First-principles data

Formula & Space group & System & Theory & Result \\
\hline
Al7As2Sb5 & R3m & - & LDA & electron effective mass 0.09 m_0 \\
TiPd2 intermetallic & I4/mmm & uniaxial [100] strain of +2% & HSE06 & mean density of states in a window of roughly ±0.2 eV centred on E_F 0.380 states/eV per atom; average Fermi velocity 4.588 10⁵ m/s; axial stress under uniaxial loading (tensile positive) -1.973 GPa \\